Ca4H6BrCl (space group C2/m), +1.5% biaxial strain in the (010) plane
functional: DFT-PBEsol
static k value: 15

Ti2As3S (space group No. 99)
functional: DFT-HSE06
remark: doubtful
electronic DOS in a window of about ±0.2 eV centered on the Fermi energy: 0.220 states/eV per atom